DFT results

1. SrRbCO$_3$F (P-6m2): GGA-PBEsol shear modulus (Hill average) 24.12 GPa, Young's modulus (Hill average) 62.08 GPa, elastic constant C11 88.65 GPa, elastic constant C12 34.02 GPa, elastic constant C13 22.86 GPa
2. Ta2Nb2GeSi (P4mm): SevenNet-0 (machine-learned potential) (remark: doubtful: the cell is unstable against strain in DFT) shear modulus (Hill average) 38.04 GPa, Young's modulus (Hill average) 107.4 GPa, elastic constant C11 213.8 GPa, elastic constant C12 202.9 GPa, elastic constant C13 166.1 GPa, elastic constant C33 346.3 GPa